Calculations on anorpiment (arsenic trisulfide) (at p = 2 GPa) with r2SCAN+D3(BJ) yield an electron effective mass of 0.66 m_e.